DFT results

| crystal | system | theory | remark | ¹⁷O quadrupole coupling constant (C_Q) [MHz] | electric field gradient asymmetry parameter |
|---|---|---|---|---|---|
| amorphous phase of In-Ga-Zn-O with 2:1:2 cation stoichiometry | O atom (bonded to 2 In, 1 Ga and 1 Zn; 2.85 Å from the defect) at an O vacancy holding one H (charge +1; as H on metal; the missing O was bonded to 2 Ga and 1 Zn; nearest metals Ga at 1.8 Å, Zn at 2.1 Å, Ga at 2.3 Å, Zn at 2.9 Å and In at 3.2 Å) | DFT-r2SCAN | such values missed their lab check; a learned potential made the glass | 3.44 | 0.78 |